DFT results

Within LDA on r²SCAN+rVV10 geometries, an O vacancy at the 180° domain boundary on the (010) plane in polar Pca2₁ HfO₂ (4-coordinate O site, defect at (0.25, 0.25, 0.25) of the nonpolar prototype cell, charge state 0, one per 53 Å² of a wall that preserves the tetragonal pattern and polar-layer registry and moves with each O staying in its cation tetrahedron) (remark: not checked against measurements; may be far too low, as this method favours a form midway through the step) is found to have a ΔE‡ of the domain-wall step through the defect, easier direction of 0.178 eV, an activation energy of the single wall step that crosses the defect, taken in the harder direction of 0.248 eV and a pristine-wall migration barrier for the same area of wall of 0.191 eV. Within ωB97M-V/SMD//B3LYP-D4, aqueous-phase Si–N bond scission by F⁻/NH₄⁺ in the SiN_x model cluster Si(NH₂)F₂-NHSiH₃ (1 M pre-complexed etchant, +3 explicit H2O, associative route) (remark: this method missed its lab check; the vibrations don't confirm a saddle) is found to have an electronic energy of the Si–F bond-forming first transition state with respect to the separated reactants of -27.7 kJ/mol. an N vacancy with added O near the interface of Al2O3 on Al0.25Ga0.75N(0001) (1.5 Å into the Al0.25Ga0.75N from interface 1, the Ga face, (0001), of Al0.25Ga0.75N against Al2O3) was studied in r²SCAN (remark: one site in one model; the defect moves or rebonds away from this site; not checked against measurements), where its E_bind of O (isolated-atom reference, positive = stable against loss of the atom), same charge +1 with and without the atom equals 7.59 eV, its energy cost of removing the bound O as a free atom with E_F at mid-gap of Al₀.₂₅Ga₀.₇₅N equals 7.59 eV and its energy gain on capture of a neutral O atom from vacuum (Fermi level at the Al₀.₂₅Ga₀.₇₅N conduction-band minimum, positive if exothermic) equals 7.59 eV. Within r²SCAN, the N_C-Sc_Si associate in 4H-CSi (P6₃mc) (energetically preferred configuration in each charge state) (remark: not checked against measurements) is found to have a minimum principal component of the elastic dipole tensor for q = 0 (positive = expansive) of 3.4 eV, an intermediate principal elastic dipole component, charge 0 (sign convention: positive = expansive) of 9.2 eV and a largest principal value of the elastic dipole tensor in charge state 0 (positive for lattice expansion) of 14.8 eV. the Si-N cleavage reaction in the SiN_x wet etch by aqueous H₃PO₄ (model cluster Si(NH₂)₃-NH₂) (associative pathway, 6 additional explicit waters, etchant concentration 1 mol/L) was studied in r²SCAN-D4/SMD//B3LYP-D4 (remark: this method missed its lab check), where its Gibbs free energy of the reactant complex relative to the separated reactants at 25 °C equals -26.5 kJ/mol, its Gibbs energy of activation for TS1 measured from the separated reactants (Si-O formation and H transfer, 25 °C) equals -1.9 kJ/mol, its Gibbs free energy change for forming the intermediate adduct from the separated reactants at 25 °C equals -90.1 kJ/mol, its Gibbs energy at 25 °C of the second transition state, where the silicon–nitrogen bond breaks, referenced to infinitely separated reactants equals -43.1 kJ/mol and its Gibbs free energy of the product complex relative to the separated reactants at 25 °C equals -111.7 kJ/mol. The point defect N_O in zircon-type O₄SiZr was studied in HSE (remark: the host's gap may be too narrow; not checked against measurements), where its E(4+/0) - E_VBM equals 1.61 eV, its E_CBM - E(4+/0) equals 4.85 eV, its E(0/-) - E_VBM equals 2.48 eV and its E_CBM - E(0/-) equals 3.98 eV. Within GGA-PBEsol, the band of the bend of OH bonded to Ga (2 modes per cell) at the reacting site before the step O-H* + O-SiH2(NHtBu)* → (O)2SiH2* + tBuNH2 (earlier: SiH2(NHtBu)2 binds at O-H and loses NHtBu as tBuNH2) on a-InGaZnO₄ terminated by OH at an areal density of 6.9 nm⁻² (simulation cell of 1.2 nm²) (remark: such values missed their lab check in r2SCAN+rVV10; one small patch, and a learned potential made the glass) is found to have a harmonic band position averaged over modes with intensities as weights of 823 cm^-1. Within HSE06 ΔSCF on r²SCAN+rVV10 geometries, a Sb atom (in C4H12N2Sb; bonded to 2 N, and to N of the surface) of the adsorbed product of the step N-H* + Sb(NMe2)3 → N-Sb(NMe2)2* + HNMe2 on β-Si₃N₄(0001) termination carrying 6.0 NH₂ + 6.0 NH per nm² (surface concentration Γ = 0.67 nm⁻²) (remark: its lab check passed, but had no case like this; its calibration, in a metal, may not carry over; the product may have lower forms; less sure, as electrons probably drifted into a level that the hole pulls down) is found to have an E_B(Sb 3d5/2) (adsorbate-free surface E_vac = 0, calibrated to one experimental line) of 533.62 eV.